Compound, Symmetry, System, Functional, Result
tungsten(IV) telluride, "P-6m2, No. 187", at T = 300 K, r²SCAN+rVV10, median vg of heat-carrying phonons along the direction of lowest κ 1.2 km/s; median lifetime of heat-carrying phonons along the direction of lowest thermal conductivity 160 ps
barium nickel diphosphate, "P-1, No. 2", at T = 600 K, r²SCAN+U, median vg of heat-carrying phonons along the κ_max direction 1.8 km/s; median phonon scattering time for heat-carrying modes in the direction of best heat conduction 2.0 ps
BaAu2SiSe4, "I222, No. 23", at T = 300 K, r²SCAN+rVV10, median vg of heat-carrying phonons along the direction of lowest κ 0.81 km/s; median lifetime of heat-carrying phonons along the direction of lowest thermal conductivity 11 ps
Sn4SeS3, Pm, at 300 K, r²SCAN+rVV10, median vg of heat-carrying phonons along the direction of lowest κ 1.3 km/s; median lifetime of heat-carrying phonons along the direction of lowest thermal conductivity 19 ps
ditungsten nitride, "P63/mmc, No. 194", at T = 300 K, r2SCAN, median vg of heat-carrying phonons along the direction of lowest κ 1.9 km/s; median lifetime of heat-carrying phonons along the direction of lowest thermal conductivity 56 ps
CsGdMnSe3, Cmcm, at 300 K, r²SCAN+rVV10, median vg of heat-carrying phonons along the κ_max direction 1.2 km/s; median phonon scattering time for heat-carrying modes in the direction of best heat conduction 8.8 ps
Ni2PdO4, "Cmmm, No. 65", at T = 600 K, r²SCAN+U, median vg of heat-carrying phonons along the direction of lowest κ 2.8 km/s; median lifetime of heat-carrying phonons along the direction of lowest thermal conductivity 7.4 ps
Y3ONS2, "C2/m, No. 12", at T = 600 K, r2SCAN, median vg of heat-carrying phonons along the direction of lowest κ 2.1 km/s; median lifetime of heat-carrying phonons along the direction of lowest thermal conductivity 10 ps
FeAl2TeO8, "Cmmm, No. 65", at T = 300 K, r²SCAN+U, median vg of heat-carrying phonons along the direction of lowest κ 3.2 km/s; median lifetime of heat-carrying phonons along the direction of lowest thermal conductivity 14 ps
Ba2TmInSe5, "Cmc21, No. 36", at T = 300 K, r²SCAN+rVV10, median vg of heat-carrying phonons along the direction of lowest κ 1.3 km/s; median lifetime of heat-carrying phonons along the direction of lowest thermal conductivity 22 ps
Lu(OH)2Cl, "P21/m, No. 11", at T = 300 K, r²SCAN+rVV10, median vg of heat-carrying phonons along the κ_max direction 1.9 km/s; median phonon scattering time for heat-carrying modes in the direction of best heat conduction 6.9 ps
GdPS, Pnma, at 600 K, r2SCAN, median vg of heat-carrying phonons along the direction of lowest κ 1.9 km/s; median lifetime of heat-carrying phonons along the direction of lowest thermal conductivity 11 ps
LaMnN2, "Pmmn, No. 59", at T = 600 K, r2SCAN, median vg of heat-carrying phonons along the direction of lowest κ 2.8 km/s; median lifetime of heat-carrying phonons along the direction of lowest thermal conductivity 13 ps
BaSrV4N8, "P-31m, No. 162", at T = 600 K, r2SCAN, median vg of heat-carrying phonons along the κ_max direction 2.2 km/s; median phonon scattering time for heat-carrying modes in the direction of best heat conduction 5.1 ps
Cu2HfTe3, C2/m, at 600 K, r2SCAN, median vg of heat-carrying phonons along the direction of lowest κ 1.2 km/s; median lifetime of heat-carrying phonons along the direction of lowest thermal conductivity 16 ps
LiMnBO3, P-6, at 300 K, r²SCAN+U, median vg of heat-carrying phonons along the κ_max direction 3.6 km/s; median phonon scattering time for heat-carrying modes in the direction of best heat conduction 5.6 ps
SrB2C2, "I4/mcm, No. 140", at T = 600 K, r2SCAN, median vg of heat-carrying phonons along the κ_max direction 6.4 km/s; median phonon scattering time for heat-carrying modes in the direction of best heat conduction 1.4 ps
CuCr3O8, C2/m, at 300 K, r²SCAN+U, median vg of heat-carrying phonons along the κ_max direction 2.5 km/s; median phonon scattering time for heat-carrying modes in the direction of best heat conduction 2.4 ps
Mo2TeSeS2, "P3m1, No. 156", at T = 300 K, r²SCAN+rVV10, median vg of heat-carrying phonons along the κ_max direction 2.6 km/s; median phonon scattering time for heat-carrying modes in the direction of best heat conduction 30 ps
Nb3Te4, P63/m, at 300 K, r²SCAN+rVV10, median vg of heat-carrying phonons along the direction of lowest κ 1.6 km/s; median lifetime of heat-carrying phonons along the direction of lowest thermal conductivity 24 ps
NaErSe2, "R-3m, No. 166", at T = 300 K, r2SCAN, median vg of heat-carrying phonons along the κ_max direction 1.4 km/s; median phonon scattering time for heat-carrying modes in the direction of best heat conduction 11 ps
T′-praseodymium cuprate, "I4/mmm, No. 139", at T = 600 K, r2SCAN, median vg of heat-carrying phonons along the direction of lowest κ 2.1 km/s; median lifetime of heat-carrying phonons along the direction of lowest thermal conductivity 3.2 ps
β-nickelous oxalate, -, at T = 300 K, r²SCAN+U, median vg of heat-carrying phonons along the κ_max direction 3.3 km/s; median phonon scattering time for heat-carrying modes in the direction of best heat conduction 4.4 ps
BaSm2S4, "Pnma, No. 62", at T = 300 K, r²SCAN+rVV10, median vg of heat-carrying phonons along the κ_max direction 1.9 km/s; median phonon scattering time for heat-carrying modes in the direction of best heat conduction 9.8 ps